Relaxed structures from a DFT study of the reaction Al(N(CH3)2)3* → Al(N(CH3)2)2* + N(CH3)2* on Al-terminated θ-CuAl2(001) precovered with 2.2 dmap per nm²

They can include metastable forms and reference structures, such as a clean host or a free molecule. Learned potentials proposed many of the starting structures, and made any amorphous part.

A slab (Al80C20Cu30H48N4O4), relaxed in rev-vdW-DF2 with the first 60 atoms held:
186
Lattice="13.5152 0 0 0 13.5152 0 0 0 27.5" pbc="T T F"
Al 2.275 0.068 6
Al 5.474 0.428 6
Al 13.447 2.275 6
Al 3.131 2.635 6
Al 7.681 2.771 6
Al 10.88 3.131 6
Al 5.338 4.978 6
Al 8.537 5.338 6
Al 13.087 5.474 6
Al 2.771 5.834 6
Al 10.744 7.681 6
Al 0.428 8.041 6
Al 4.978 8.177 6
Al 8.177 8.537 6
Al 2.635 10.384 6
Al 5.834 10.744 6
Al 10.384 10.88 6
Al 0.068 11.24 6
Al 8.041 13.087 6
Al 11.24 13.447 6
Cu 0 0 7.218
Cu 9.461 1.352 7.218
Cu 5.406 2.703 7.218
Cu 1.352 4.055 7.218
Cu 10.812 5.406 7.218
Cu 6.758 6.758 7.218
Cu 2.703 8.109 7.218
Cu 12.164 9.461 7.218
Cu 8.109 10.812 7.218
Cu 4.055 12.164 7.218
Al 3.987 0.924 8.435
Al 7.186 1.284 8.435
Al 11.736 1.419 8.435
Al 1.419 1.779 8.435
Al 9.393 3.627 8.435
Al 12.591 3.987 8.435
Al 3.627 4.122 8.435
Al 6.826 4.482 8.435
Al 1.284 6.33 8.435
Al 4.482 6.69 8.435
Al 9.033 6.826 8.435
Al 12.232 7.186 8.435
Al 6.69 9.033 8.435
Al 9.889 9.393 8.435
Al 0.924 9.529 8.435
Al 4.122 9.889 8.435
Al 12.096 11.736 8.435
Al 1.779 12.096 8.435
Al 6.33 12.232 8.435
Al 9.529 12.591 8.435
Cu 0 0 9.653
Cu 9.461 1.352 9.653
Cu 5.406 2.703 9.653
Cu 1.352 4.055 9.653
Cu 10.812 5.406 9.653
Cu 6.758 6.758 9.653
Cu 2.703 8.109 9.653
Cu 12.164 9.461 9.653
Cu 8.109 10.812 9.653
Cu 4.055 12.164 9.653
Al 8.492 5.238 10.692
Al 13.122 5.552 10.721
Al 0.137 11.233 10.748
Al 11.211 13.37 10.724
Al 2.3 0.027 10.822
Al 5.515 0.415 10.753
Al 13.431 2.28 10.841
Al 3.148 2.599 10.781
Al 10.902 3.122 10.83
Al 5.289 5.006 10.768
Al 2.776 5.844 10.803
Al 10.71 7.712 10.816
Al 0.434 8.083 10.845
Al 4.972 8.24 10.766
Al 8.169 8.57 10.835
Al 5.841 10.771 10.828
Al 10.353 10.812 10.845
Al 8.029 13.102 10.787
Al 7.653 2.703 10.869
Al 2.677 10.397 10.868
Cu 5.435 2.716 12.112
Cu 1.395 4.04 12.114
Cu 10.83 5.421 12.108
Cu 6.716 6.826 12.096
Cu 2.673 8.16 12.12
Cu 0.079 0.011 12.156
Cu 9.423 1.407 12.182
Cu 12.108 9.447 12.191
Cu 8.122 10.8 12.187
Cu 4.081 12.105 12.165
Al 9.017 6.871 12.844
Al 11.726 1.349 13.013
Al 1.651 1.747 12.954
Al 9.246 3.756 12.984
Al 12.656 4.072 12.981
Al 6.794 4.571 13.02
Al 12.392 7.133 13.026
Al 6.408 9.152 12.999
Al 0.942 9.813 12.994
Al 12.092 11.795 12.975
Al 6.432 12.513 12.991
Al 9.582 12.642 13.025
Al 4.117 0.89 13.056
Al 3.686 4.174 13.095
Al 1.358 6.303 13.134
Al 4.43 6.709 13.062
Al 1.924 12.285 13.421
Al 7.225 1.558 13.543
Al 9.999 9.775 13.517
Al 3.903 9.887 13.463
O 12.238 2.724 14.244
O 9.433 8.052 14.212
O 3.281 9.864 15.123
O 7.098 1.919 15.295
H 5.197 1.099 15.379
H 10.611 3.232 15.442
H 8.501 5.817 15.466
H 1.092 0.85 15.617
C 11.686 2.983 15.563
H 12.296 5.073 15.62
C 9.041 7.915 15.592
H 4.205 12.436 15.562
H 5.637 5.566 15.739
H 7.992 8.263 15.689
N 10.039 10.161 15.73
H 7.935 10.475 15.712
H 8.921 11.951 15.679
N 2.11 12.512 15.685
H 11.471 0.835 15.774
H 2.859 0.98 15.76
H 11.271 11.867 15.782
H 6.875 4.269 15.872
H 12.134 10.305 15.89
H 0.998 10.729 15.928
H 0.047 12.244 15.914
H 10.181 6.116 15.986
C 1.981 0.413 16.093
C 6.029 1.418 16.063
C 9.144 6.477 16.068
H 5.733 10.555 16.09
C 8.843 10.944 16.113
C 12.423 4.146 16.203
C 11.243 10.858 16.216
C 3.42 12.024 16.22
H 6.798 12.919 16.186
H 13.502 3.926 16.263
C 5.97 4.696 16.329
H 11.004 8.381 16.277
C 3.579 10.506 16.323
C 0.974 11.772 16.269
C 11.834 1.702 16.384
N 4.929 3.68 16.354
H 3.385 5.096 16.412
C 9.993 8.816 16.35
H 12.91 1.546 16.561
H 9.261 2.119 16.768
C 4.993 10.18 16.815
C 6.47 0.198 16.872
H 2.912 3.452 16.911
H 5.107 9.089 16.886
C 5.41 2.46 17.004
C 3.716 4.203 16.965
H 8.818 6.401 17.117
H 2.868 10.135 17.093
H 1.888 0.481 17.195
H 12.035 4.308 17.22
H 8.773 11.023 17.215
H 3.555 12.456 17.232
H 9.558 0.433 17.259
H 11.229 10.929 17.32
H 6.229 5.048 17.358
H 9.717 8.894 17.419
H 1.005 11.817 17.375
H 7.31 0.466 17.528
C 9.735 1.497 17.541
H 4.554 1.968 17.499
H 5.656 13.32 17.5
N 11.157 1.783 17.668
H 6.141 2.708 17.81
H 5.2 10.628 17.8
H 3.861 4.489 18.034
H 11.714 13.355 18.393
H 9.228 1.69 18.498
C 11.773 0.921 18.664
H 12.833 1.188 18.79
H 11.265 1.053 19.63
